First-principles data

α-cristobalite SiO2(101) with 4.9 single silanols per nm², Te atom (in C3H9ClSbSiTe; bonded to Si and Sb) of the adsorbed product of the step O-SbCl2* + Te(SiMe3)2 → O-SbCl(Te(SiMe3))* + SiMe3Cl (earlier: SbCl3 binds at O-H and loses Cl as HCl), coverage 0.61 per nm²
functional: r2SCAN+rVV10
remark: the product may have lower forms
tellurium–silicon bond length: 2.56 Å
tellurium–antimony bond length: 2.80 Å
vertical distance above the highest heavy atom of the adsorbate-free surface: 2.4 Å